Computed values

## wz-GaN with a cation-site La concentration of 33.3%, film orientation (0001), +3% biaxial strain, Ga32La16N48 simulation cell, one quasi-random structure
r2SCAN+rVV10 results
density (ρ): 6.117 g/cm³
effective polar phonon frequency perpendicular to the c axis: 341 1/cm
ω_eff,∥ of the polar phonons (∥ c): 320 1/cm

## oxygen-deficient tetragonal Hf0.25Zr0.75O2 (P42/nmc), 1.56% of O sites vacant with no charge compensation, cell and ions relaxed to zero stress, single Zr24Hf8O63 SQS cell
r2SCAN+rVV10 results
density (ρ): 7.194 g/cm³
effective polar phonon wavenumber: 195 1/cm

## Mo2N (space group I41/amd), O randomly substituted for N, 6.2 defects per 100 lattice sites, i.e. 19% of the N sublattice
DFT-PBEsol results
remark: the perfect host distorts too; even the perfect host changes shape in PBEsol, so it may not keep this structure
D_calc: 9.63 g/cm³
volume change relative to the perfect crystal with the same number of lattice sites (uncertainty at least 0.5 percentage points): -0.3 %

## wz-AlN with a cation-site Cr concentration of 33.3%, cell and ions relaxed to zero stress, single Al32Cr16N48 SQS cell
r2SCAN+rVV10 results
density (ρ): 3.839 g/cm³